Computed values

Co2GaSn [P4/mmm] by PBE → calculated band gap 0.00 eV
ClCuTe2 [P2_1/c], two-dimensional crystal, 2 layers thick by PBE+D3(BJ) → cleavage energy 0.46 J/m²
ordered InSe0.75S0.25 [P3m1], Bi_{Se} (site 1 of 3), substitution level 1/12 by PBE+D3(BJ) → lattice constant a 4.004 Å, lattice constant c 16.64 Å, mean distance from the doped site to its 3 nearest neighbours 2.919 Å, change in volume per atom 1.261 %
BInNSb [R3m] by optB88-vdW → density of states within about 0.4 eV of the Fermi level 0.114 states/eV per atom
MoReS8W2 [Pmm2], neutral V_{W} (site 2 of 2), calculated in a cell of 24 atoms by PBE+D3(BJ) (remark: doubtful: the cells may differ in a second way, such as a distortion that only some of them made, so their differences needn't come from the stated change) → largest shift of a host atom 0.174 Å
ordered Sc0.6Al0.4N [C2/m], (100) facet, 17.6 Å slab by PBE (remark: doubtful: it includes the strain energy of another functional's geometry) → surface energy 3.04 J/m²
Pb3SSeTe [P3m1], (11-20) facet, 6.6 Å slab by PBEsol (remark: doubtful: it includes the strain energy of another functional's geometry) → surface energy 0.46 J/m²
cubic diamond (carbon) by PBE → calculated band gap 4.17 eV [experimental value: band gap 5.47 eV (diamond II)]
BCV2, (110)-oriented film, thickness ≈ 8 Å, indexed as {100} in the underlying cubic cell, Cr substituted for the outermost V by PBEsol → net magnetic moment 0.01 μB per atom
HfZr3N4 [Pmmm] by WC (remark: doubtful: it includes the strain energy of another functional's geometry) → formation energy -1.93 eV per atom
tetragonal tungsten disilicide [I4/mmm], Ga_{Si}, substitution level 1/18 by PBEsol (remark: doubtful) → density of states within about 0.4 eV of the Fermi level 0.169 states/eV per atom
ordered Sc0.5In0.5N [P4/nmm] by HSE06 → calculated widest gap near the Fermi level 1.531 eV, calculated gap between filled and empty levels 1.531 eV
BeS2Zn [P3m1], neutral S_{Be}, 36-atom supercell at -3% (0001) epitaxial strain by HSE06 → calculated widest gap near the Fermi level 1.902 eV, calculated gap between filled and empty levels 1.902 eV
Cd3Mg2S4Se2Zn [P3m1] by PBE → volume 25.3 Å³ per atom
AsCuSiZr [P4/nmm], (100) facet, 9.1 Å slab by optB88-vdW (remark: doubtful: it includes the strain energy of another functional's geometry) → surface energy 1.81 J/m²
CuPt-ordered Al0.5Ga0.5As, (11-20) facet, 8.1 Å slab by PBE → surface energy 0.63 J/m²